barium praseodymium scandium oxide BaPr2Sc2O7 (space group P42/mnm), F-on-O substitution, Wyckoff 8j, x = 0.31, y = 0.31, z = 0.29 by r²SCAN with HSE06 band edges (remark: further charges may be stable; 4f levels left out) -> transition level (1+/1-) above Ev 4.70 eV, transition level (1+/1-) below Ec 0.48 eV
m-HfO2, interstitial F atom paired with a Ca-on-Hf substitution by HSE06 (remark: Ca_Hf–F_i(-1) can rearrange into a lower defect; the host may rearrange around Ca_Hf–F_i(-1); Ca_Hf–F_i can rearrange into a lower defect) -> transition level (1-/3-) above Ev 2.12 eV, transition level (1-/3-) below Ec 3.56 eV
Ruddlesden-Popper O4Sr2Ti (space group I4/mmm), O interstitial by r²SCAN with HSE06 band edges -> donor level (1+/0) above Ev 0.94 eV, donor ionization energy (1+/0) 2.58 eV, transition level (0/2-) above Ev 2.45 eV, transition level (0/2-) below Ec 1.07 eV
strontium titanium oxide Sr2Ti3O8 (space group C2/m), N-on-O substitution, Wyckoff site 4i, x = 0.09, y = 0, z = 0.4 by HSE06 -> triple donor level (3+/2+) above Ev 1.63 eV, triple donor level (3+/2+) below Ec 2.86 eV